First-principles data

The etch step (*N)2SiF2 + HCl(g) → (*N)SiClF2 + *NH (HCl breaking the Si-N back bond; once the site has reacted with 1 HF) on amorphous Si₃N₄ surface with 4.3 F/nm² and 4.3 NH/nm² (at the silicon atom that originally has 1.58 and 1.58 Å Si-F bonds and 1.72 and 1.74 Å Si-N bonds, losing the 1.72 Å bond, 1.16 nm² per cell) was studied in rev-vdW-DF2//r²SCAN+rVV10 (remark: not checked against measurements; one patch of a glass that a learned potential made; one site of one small amorphous model; the surface is metastable, as it has a lower form), where its pre-reaction adsorption energy (negative = favorable) equals -0.31 eV and its reaction energy E_rxn of product formation at the best site located, referenced to infinitely separated reactants equals -0.88 eV. the short-circuited NiSi₂(111)/wz-Al₀.₇₅Y₀.₂₅N(0001)/NiSi₂(111) heterostructure with each electrode terminated by its Si plane (8 cation planes thick, ordered alloy with zigzag chains of the rarer cation, fluorite-type NiSi2 strained to fit the film, abrupt single-domain model) was studied in RPBE on r²SCAN+rVV10 geometries (remark: the same calculation in HSE06 missed its lab check), where its n-type SBH (polarization away from the interface) equals 1.27 eV, its electron barrier Φ_e at the interface with positive bound polarization charge equals 0.95 eV, its φ_Bp at the interface where P points from the electrode into the film equals 1.56 eV and its p-type SBH (polarization into the interface) equals 1.89 eV. Within a collision-limit estimate on ωB97M-V//PBE0-D3(BJ), the gas-phase reaction GaMe(OMe)2 → GaMe(OMe) + OMe (remark: not checked against measurements) is found to have a common logarithm of an upper bound on the high-pressure-limit rate constant in s⁻¹ at 200 °C of -22.0, a common logarithm of an upper bound on the high-pressure-limit rate constant in s⁻¹ at 300 °C of -14.8 and a common logarithm of an upper bound on the high-pressure-limit rate constant in s⁻¹ at 400 °C of -9.8. MoCl5 adsorbed on a full inhibitor layer of trichloro(propyl)silane (bound by Si(nPr)Cl3 + H* → SiC3H7Cl2* + HCl; 2.7 per nm²), less one molecule per cell, on amorphous Al2O3 with 7.2 OH per nm² (1.11 nm² cell, gas at 10 Pa) was studied in transition-state theory on rev-vdW-DF2//r²SCAN+rVV10 (remark: not checked against measurements; one patch of a glass that a learned potential made; the slab has a lower form; with estimated vibrations), where its lg θ_eq for molecular adsorption at 400 °C, with no reactions considered equals -5.7.